{"formula": "tetragonal HfO2:La,Nb (P42/nmc, 6.25% La and 6.25% Nb relative to all cations)", "case": "zero external stress, random alloy modelled by one Hf28La2Nb2O64 SQS", "xc": "r2SCAN+rVV10", "remark": "not checked against measurements; the tetragonal cell is distorted, and is tetragonal only on average", "shortest lattice parameter of the pseudocubic cell [Å]": 5.091, "intermediate edge length of the pseudocubic cell [Å]": 5.108, "longest pseudocubic lattice constant [Å]": 5.196}
{"formula": "Co(PF3)3/CoSi2(111) (Si-terminated)", "xc": "rev-vdW-DF2", "net Bader charge of the adsorbate [e]": -0.27, "change in work function due to adsorption of one adsorbate per 1.49 nm² [eV]": 0.25, "highest-frequency harmonic mode of the adsorbate [1/cm]": 856}
{"formula": "gas-phase dissociative electron attachment e⁻ + SnEt3Cl → SnEt2Cl + C2H5⁻", "xc": "r2SCAN-D4//ωB97X-D3(BJ)", "remark": "not checked against measurements", "thermochemical threshold at 0 K [eV]": 2.84}
{"formula": "dissociation of gas-phase IrH3⁺ into IrH2⁺ and H", "xc": "ωB97M-V//ωB97X-D3(BJ)", "remark": "not checked against measurements", "E_diss at 0 K [eV]": 3.01}